r2SCAN+rVV10 gives TlYS₂ (space group R-3m) a K0 of 53 GPa.

r2SCAN meta-GGA gives FeNiPd₄ (space group C2/m) (remark: metallic, and in good metals electrons carry most of the heat) a Pugh's ductility index (B/G) of 2.67, a longitudinal wave velocity of 5.00 km s⁻¹, a S-wave velocity VS of 2.50 km s⁻¹, a Debye-averaged speed of sound of 2.81 km s⁻¹, a Debye temperature of 347 K and a lower limit of lattice thermal conductivity of 0.96 W/m-K.

r2SCAN meta-GGA predicts that Li₄PdIrO₆ (space group C2) has an energy above the ground-state hull of 34 meV per atom, a cohesive energy Ec of 4.37 eV/atom, a calculated density of 6.39 g/cm3 and a formation enthalpy with spin-orbit coupling of -1.498 eV/atom.

r2SCAN meta-GGA gives LaAgCd (space group P-6m2) a volume of 25.5 A^3/atom.

r2SCAN+rVV10 predicts that TlBrCl₄ (space group C2/c) has a calculated min. direct gap of 1.89 eV and a calculated band gap including spin-orbit coupling of 1.89 eV.

HSE06 hybrid DFT gives YMn3(BO3)4 (space group R3) a max abs(m) in Mn atomic spheres of 3.36 μB.

r2SCAN meta-GGA gives Ni₄AuGa₃ (space group P4/mmm) an average Bader charge of Ni of -0.15 e, an average Bader charge of Au of -0.65 e and an average Bader charge of Ga of 0.42 e.

r2SCAN+rVV10 predicts that RbScPuCl₆ (space group P-31c) has a me* in the ab plane of 17 mₑ.

r2SCAN+rVV10 gives Ba₃Ca₂Bi₃ (space group P6₃/mcm) a volume of 38.9 A^3/atom.

r2SCAN meta-GGA predicts that K₂ZnCl₂F₂ (space group I4/mmm) has an energy separation between the two highest valence bands of 0.20 eV.

r2SCAN+U+rVV10 shifted to the HSE06 gap predicts that CrF5 (space group C2/c) has a refractive index at 42° from [001] at a wavelength of 589 nm of 1.81, a refractive index along the b axis at 589 nm of 2.09 and an index of refraction at 589 nm along a principal axis tilted 22° from a of 2.13.

r2SCAN meta-GGA gives DyNiGe (space group Pnma) a formation energy of -0.85 eV/atom.

r2SCAN+U gives LaMnCrO₆ (space group P-31c) a m* of holes parallel to the (001) plane of 9.9 mₑ and a m*h,∥c of 2.6 mₑ.

r2SCAN meta-GGA gives CoGa₄ (space group R-3m) an interband contribution to ε2 at 0.5 eV of 25, an interband contribution to ε2 at 0.75 eV of 27, an interband contribution to ε2 at 1 eV of 28, an interband contribution to ε2 at 1.25 eV of 27, an interband contribution to ε2 at 1.5 eV of 28 and an interband contribution to ε2 at 2 eV of 33.

r2SCAN+rVV10 gives OsBrCl₆ (space group C2/c) an abs(m_spin) on Os (SOC) of 1.39 μB.

r2SCAN+U gives orthorhombic LuFeO₃ an electric field gradient Vzz at Lu of -19.9 ×10²¹ V/m², an EFG asymmetry parameter η at the Lu site of 0.70, a Lu quadrupolar coupling constant CQ (absolute value) of 1682 MHz, a highest zero-field quadrupole resonance frequency of the Lu nuclei of 342 MHz, an electric field gradient Vzz at Fe of -1.63 ×10²¹ V/m² and an EFG asymmetry parameter η at the Fe site of 0.62.